At the harmonic transition-state theory on r²SCAN+rVV10//rev-vdW-DF2 level, *C₂H₄ → *CH₂CH + *H on theta-CuAl₂(001) (Al-terminated) (remark: the same calculation in rev-vdW-DF2 missed its lab check on barriers) shows a log10(k_f/s⁻¹) at 200 °C of -2.1, a log10(k_f/s⁻¹) at 300 °C of 0.5, a log10(k_f/s⁻¹) at 400 °C of 2.4, a base-10 logarithm of the per-site reverse rate constant in s⁻¹ at 300 °C and unit coverages of 1.6 and a log₁₀ of the surface reaction probability per collision from the gas phase at 300 °C of -3.9.
According to DFT-HSE06, H interstitial in amorphous In-Zn-O (In:Zn = 1:3) (153-atom model no. 4, E_F = E_CBM, chemical potential from ½H₂) (remark: a learned potential made the glass; the activation energy is too high, to judge by measurements; the highest saddle's energy is only estimated) has a ΔE_f(min) + ΔE_m(long-range) for charge state +1 of 0.20 eV.